Simulation summary

| Formula | Space group | System | Theory | Remark | Result |
|---|---|---|---|---|---|
| bare rutile TiO2(110) | - | ordered monolayer of the phosphonic acid C4H11O3P (R-PO(OH)2 → RPO3H* + H*, R = butyl, H* on a surface anion) | r²SCAN+rVV10 on rev-vdW-DF2 geometries | this kind of calculation missed its lab check; sensitive to the slab's thickness; at one density or more, not every molecule is bonded to the surface; at one density or more, protons moved, so the layer isn't quite the equation's product | SAM packing density with the lowest energy per adsorbate (2.61 vs 3.49 vs 5.23) 2.61 molecules/nm² |
| ZrSiO4 | I41/amd | Ru interstitial defect (Ru_i) | DD-RSH-CAM | a lower state may be missing; the carriers may be the host's own; a charge may not be stable; a further charge may be stable; this method missed its lab check | most positive stable charge state 5 e |
| MoCl5(a) → MoCl4(a) + Cl(a) on the Mo(321) surface with a preadsorbed chlorine density of 7.2 atoms/nm² | - | periodic surface cell of 1.11 square nanometres | harmonic transition-state theory on r²SCAN+rVV10//rev-vdW-DF2 | the same calculation in rev-vdW-DF2 missed its lab check on clean surfaces' barriers; the layer rearranges into a higher form than its reference, and a lower one may exist; an adsorbed state may be short-lived; it may split as it lands; the barrier may be too high, as the path starts above the reactants' lowest state; no saddle was found on the path | log10 k_b (s⁻¹ per site, unit coverages) at 300 °C -8.4 |
| amorphous oxide with a metal composition of In:Ga:Zn = 2:3:1 | - | Zn atom (bonded to 4 O at 1.91 to 1.97 Å), defect-free, melt-quenched sample 7 | HSE06 on r²SCAN geometries | such values missed their lab check; a learned potential made the glass; the sign means little, as η is near 1 | ⁶⁷Zn quadrupolar coupling constant C_Q 16.0 MHz |
| the reaction Ir(hfac)(CO)2* → Ir(hfac)(CO)* + CO* on Ir(211) precovered with 2.2 B per nm² | - | 1.82 nm² cell, hfac: hexafluoroacetylacetonate | harmonic transition-state theory on RPBE//rev-vdW-DF2 | may be too fast, as any rise to the separated fragments isn't counted | log10 of the forward rate constant in s⁻¹ at 200 °C 8.7; log10 of the forward rate constant in s⁻¹ at 300 °C 9.4; log10 of the forward rate constant in s⁻¹ at 400 °C 9.9; reactive sticking coefficient at 300 °C (log10) 0.0 |
| bulk crystalline CuCl2 | C2/m | etch reaction CuCl2(s) + 2 CH3COOH(g) → Cu(CH3COO)2(g) + 2 HCl(g) | HSE06-D3(BJ)//r²SCAN+rVV10 | only r2SCAN+rVV10 has a lab check's verdict | energy of the overall reaction per atom removed 2.22 eV |
| N vacancy near the interface of SiO2 on Si3N4 (model 2) | - | 0.4 Å deep in a-SiO2 from interface 2, bonded to 3 Si, for E_F at the valence band edge of a-Si3N4 and N2 molecules as the reservoir | DFT (r2SCAN) | one site in one model; includes a wider rearrangement of the stack; the defect moves or rebonds away from this site; not checked against measurements | formation energy (q = +1) 1.67 eV |
| 3C-SiC | F-43m | substitutional Mn on the Si site (MnSi), 3C polytype, charge -1, spin 2, about Cs symmetry, nucleus: Si with 4 C at 1.86 to 1.90 Å, 3.07 Å from the atom with the most spin, mean of 4 alike, the higher in isotropic coupling's size of 2 such | hybrid DFT (HSE06) | the isotropic part lacks core polarization | A_iso(²⁹Si) -8.20 MHz; axial component b of the ²⁹Si hyperfine tensor (A∥ = a + 2b) -0.60 MHz |